- Mg2MnO3 (C2/m), Li substituting for Mg, 1 in 8: PBEsol+DMFT largest lasting moment of a d shell in the paramagnet 4.832 μB, largest instantaneous moment of a d shell 4.848 μB
- triclinic Mo$_{2}$Cu$_{3}$O$_{9}$ (P$\bar{1}$, No. 2), W on the Mo site (site 2 of 2), 1/4 substitution: PBEsol+DMFT largest lasting moment of a d shell in the paramagnet 0.860 μB, largest instantaneous moment of a d shell 0.946 μB
- tetragonal ordered TiPtGe$_{0.25}$Si$_{0.75}$ (I$\bar{4}$2m, No. 121), Pb on the Si site (site 2 of 2), 1/6 substitution: PBEsol+DMFT largest lasting moment of a d shell in the paramagnet 0.055 μB, largest instantaneous moment of a d shell 1.585 μB
- tetragonal Zn$_{3}$Fe (I4/mmm, No. 139): PBEsol+DMFT largest lasting moment of a d shell in the paramagnet 1.217 μB, largest instantaneous moment of a d shell 1.920 μB, mass enhancement of the quasiparticles 3.839
- rhombohedral Al$_{4}$Cu$_{2}$Co (R$\bar{3}$m, No. 166): PBEsol+DMFT largest lasting moment of a d shell in the paramagnet 0.367 μB, largest instantaneous moment of a d shell 1.406 μB, mass enhancement of the quasiparticles 1.445
- TaNb2Co9, (0001) film, about 12 Å thick (on the ordered crystal's own axes), with Ir for the outermost Co: PBEsol+DMFT largest lasting moment of a d shell in the paramagnet 0.279 μB, largest instantaneous moment of a d shell 1.735 μB, mass enhancement of the quasiparticles 1.378
- La2MnPd3Sb4 (C222): PBEsol+DMFT (remark: not the ground state) largest lasting moment of a d shell in the paramagnet 3.510 μB, largest instantaneous moment of a d shell 3.646 μB
- orthorhombic Cu$_{5}$PtCo$_{3}$ (Fmm2, No. 42): PBEsol+DMFT largest lasting moment of a d shell in the paramagnet 1.440 μB, largest instantaneous moment of a d shell 1.790 μB, mass enhancement of the quasiparticles 4.967
- rhombohedral Co$_{5}$Ir$_{2}$ (R$\bar{3}$m, No. 166): PBEsol+DMFT largest lasting moment of a d shell in the paramagnet 0.817 μB, largest instantaneous moment of a d shell 1.642 μB
- orthorhombic barium vanadium trisulfide(010) surface (Cmc2$_{1}$, No. 36), d$_{slab}$ = 22.8 Å: PBEsol+DMFT largest lasting moment of a d shell in the paramagnet 0.856 μB, largest instantaneous moment of a d shell 1.876 μB, mass enhancement of the quasiparticles 1.756
- In$_{2}$PdCa, (001)-oriented slab, thickness of about 8 Å, with substitution of the outermost In by Al: PBEsol+DMFT largest lasting moment of a d shell in the paramagnet 0.013 μB, largest instantaneous moment of a d shell 0.628 μB, mass enhancement of the quasiparticles 1.002
- triclinic Cu$_{5}$As$_{2}$O$_{10}$ (P$\bar{1}$, No. 2), neutral Cu monovacancy (site 3 of 3), supercell of 34 atoms: PBEsol+DMFT largest lasting moment of a d shell in the paramagnet 0.970 μB, largest instantaneous moment of a d shell 1.000 μB